DFT results

Mn2P3O10 in P21/m by r²SCAN+U -> volume 11.9 A^3/atom
TaNb2W in P2/m by r2SCAN -> elastic stiffness constant C44 47.4 GPa, elastic stiffness constant C55 61.1 GPa, elastic stiffness constant C66 66.6 GPa, elastic stiffness constant C15 -1.4 GPa, elastic stiffness constant C25 18.9 GPa, elastic stiffness constant C35 -11.2 GPa